DFT results

polar orthorhombic ZrO2 (space group 29) with cation-site Sc at 6.25% and compensating O vacancies on 1.56% of the O sublattice, (001) film at -3% biaxial strain, one quasi-random Zr30Sc2O63 cell, uniform polarization reversal with the polar and spacer layers swapping roles; PBEsol (remark: the same calculation in r2SCAN+rVV10 missed its lab check; real films switch at far lower fields); forward-switching intrinsic Ec, from the steepest gradient of the energy–polarization path 10.3 MV/cm; Ec (intrinsic, max. path slope, backward) 8.5 MV/cm
splitting of SiH3SiH2SiH2* into SiH3SiH2* and SiH2* on the NbSi2(10-12) surface with silicon as the outermost layer; rev-vdW-DF2; Si···Si distance in the TS, breaking bond 2.73 Å; magnitude of the imaginary frequency at the transition state in the rigid-slab approximation 36 1/cm; net Bader charge on the adsorbate in the activated complex -0.54 e; zero-point energy correction to the forward activation energy -0.02 eV
amorphous indium gallium zinc oxide with an atomic ratio of In:Ga:Zn = 1:2:1, O atom (of a hydroxyl; neighbours Ga at 1.85 Å (which has 4 O), Zn at 1.95 Å (4 O); H at 1.008 Å; 1.01 Å from the defect) at interstitial H (charge -1; as a hydroxyl; nearest metals Zn at 2.4 Å, Ga at 2.5 Å, Zn at 2.6 Å, Ga at 2.7 Å and Zn at 2.7 Å); r2SCAN (remark: such values missed their lab check; a learned potential made the glass; it may ionize in a larger cell; metals trap two of the electrons, and in HSE06 such forms are almost never as stable as charge +1); ¹⁷O quadrupolar coupling constant C_Q 5.42 MHz; quadrupole asymmetry parameter η 0.60
gaseous Ni(CO)3(PH3), name: tricarbonyl(phosphine)nickel; ωB97M-V//ωB97X-D3(BJ); contribution of nickel 3d atomic orbitals to the molecular orbital that loses an electron on vertical ionization 68 %; contribution of carbon 2p atomic orbitals to the molecular orbital that loses an electron on vertical ionization 11 %; contribution of oxygen 2p atomic orbitals to the molecular orbital that loses an electron on vertical ionization 7 %; contribution of phosphorus 3p atomic orbitals to the molecular orbital that loses an electron on vertical ionization 7 %; √⟨r²⟩ of the orbital emptied upon vertical ionization 1.4 Å
(110) face of silicon in which every outermost atom carries one hydrogen atom, reaction PH2(tBu) → PH(tBu)* + H* (opening one of the surface's Si-Si bonds; PH2(tBu) = (tert-butyl)phosphine), 1.25 nm² cell, gas at 10 Pa; transition-state theory on optB88-vdW//r2SCAN+rVV10 (remark: r2SCAN+rVV10 missed its lab check on sticking probabilities; the product can fall back, so it assumes a further step that takes 1 s); log10 of the net turnover frequency in s⁻¹ at 150 °C, neglecting competing reactions -14.4; log10 of the net turnover frequency in s⁻¹ at 250 °C, neglecting competing reactions -13.2; log10 of the net turnover frequency in s⁻¹ at 350 °C, neglecting competing reactions -13.1; log10 of the net turnover frequency in s⁻¹ at 450 °C, neglecting competing reactions -13.0
clean ruthenium (0001) surface, reaction SiH2(NEt2)2 → C8H21N2Si* + H* (by C-H scission; SiH2(NEt2)2 = bis(diethylamino)silane) at a full inhibitor layer of (dimethylamino)trimethylsilane (bound by SiMe3(NMe2) → SiC5H14N* + ½ H2; 1.9 per nm²), 1.57 nm² cell; r2SCAN+rVV10 (remark: an unconfirmed saddle; the inhibitors move aside, over an unknown barrier); Bader charge of the reacting Ru atom at the transition state 0.10 e; Bader charge of the reacting C atom at the transition state -0.17 e; Bader charge of the reacting H atom at the transition state -0.04 e
ZnInGaO4 (space group R3m, No. 160), tantalum interstitial; r2SCAN (remark: the guest may have taken a host atom's site; this charge state isn't settled); QTAIM charge of the Ta atom with the defect in the +5 charge state 3.05 e
Si27C18O45H54 supercell representing low-k OSG (SiCOH) with 2 terminal methyls per 3 Si, one CH4 molecule, at one cell's lowest site, centred 2.58 Å from the nearest atom of the undisturbed glass, closest contact H to H 2.34 Å; r2SCAN on r2SCAN+rVV10 geometries (remark: not checked against measurements; the glass is a bond-switching model); solution energy (relative to the free gas, negative if bound) 0.01 eV
gaseous NiCl2(SMe2), name: dichloro(dimethyl sulfide)nickel; ωB97M-V without VV10//ωB97X-D3(BJ); molecular dipole moment 5.56 D
C on O's site in a stack of amorphous HfO2 and amorphous SiO2 between TiN(001) electrodes with 1.7 more O per nm², 2.1 Å from the electrode's outer plane at interface 1 (with the amorphous HfO2), at a site bonded to 2 Hf + 1 Ti, 8.6×10¹³ per cm²; r2SCAN (remark: one site in one model); number of electrons donated to the metal gate by the defect, Bader partitioning -0.60; shortest bond length of the C atom, to Ti 1.87 Å; qB(C), the net Bader charge -1.63 e
rock-salt AlN doped with 25 at.% Sc (cation basis), stress-free, one quasi-random Al36Sc12N48 cell; r2SCAN (remark: the same calculation in r2SCAN+rVV10 missed its lab check); energy relative to the wurtzite phase 202.4 meV per formula unit
TaN (space group P-6m2, No. 187), WC-type structure, in biaxial tension in (0001), equal strains in the plane, free along its normal; r2SCAN; dilatation (V − V0)/V0 at ε_biaxial = 12% 21.8 %; dilatation (V − V0)/V0 at ε_biaxial = 14% 25.8 %
intermediate of the gas-phase reaction HN(CH3)2 + Si(OH)3(Si(OH)3) → SiH(OH)3 + Si(OH)3(N(CH3)2), singlet, whose only reacting bonds are the old H-N and the new Si-N; second reactant: a molecular model of an oxygen vacancy, which is an Si-Si bond; surface modeled: silica; PBE0-D3(BJ)//ωB97X-D3(BJ) (remark: not checked against measurements); relative enthalpy at 298 K (vs. separated reactants) 21.9 kJ mol⁻¹
coincidence interface of NiAl(110) with Si-terminated 3C-SiC(111), matched at 10:14 surface cells, rotated by 10.9°, SiC strained by 1.4% and -0.6%; RPBE (remark: the same calculation in r2SCAN missed its lab check; an idealized interface; its electronic or magnetic state is unsure); thermodynamic work of adhesion 2.63 J/m²; work of separation with each face keeping its interfacial atoms 2.63 J/m²
isolated Mg atom on unsupported graphene with a 21.8° tilt GB made up of five- and seven-membered rings, at the transition state for passing through; r2SCAN+rVV10; atom-to-midplane distance of the sheet 0.08 Å; Bader charge on the Mg atom 1.66 e; Mg magnetic moment (Hirshfeld) 0.00 μ_B; total magnetic moment 0 μ_B; d_min(Mg–C) 1.84 Å; ΔE_def(sheet) 7.98 eV
Me2AlCl on bare NiO(100), coverage 0.73 per nm², intact; r2SCAN+rVV10 (remark: not checked against measurements; no Hubbard U; counts from the monomer, though the vapour can be largely dimers); E_slab+ads − E_slab − E_ads,free -2.59 eV